Simulation summary

Compound & System & Method & Remark & lg(r$_{net}$ / s⁻¹) per site, competing pathways excluded, T = 150 °C & lg(r$_{net}$ / s⁻¹) per site, competing pathways excluded, T = 250 °C & lg(r$_{net}$ / s⁻¹) per site, competing pathways excluded, T = 350 °C \\
\hline
model SiOCH: methylated a-SiO$_{2}$, 2.8 Si-CH$_{3}$ nm⁻², 1.4 OH nm⁻² & reaction O-H* + Ru(EtCp)2 → O-Ru(EtCp)* + EtCpH (Ru(EtCp)2 = bis(ethylcyclopentadienyl)ruthenium) at a full inhibitor layer of HCOOH (bound by HCOOH + OH* → CHO2* + H2O; 1.4 per nm²), less one molecule per cell,, supercell area 1.45 nm², p$_{gas}$ = 10 Pa & transition-state theory on HSE06-D3(BJ)//r²SCAN+rVV10 & not checked against measurements; one patch of a glass that a learned potential made; the slab may have a lower form; with estimated vibrations & -24.9 & -19.6 & -16.4 \\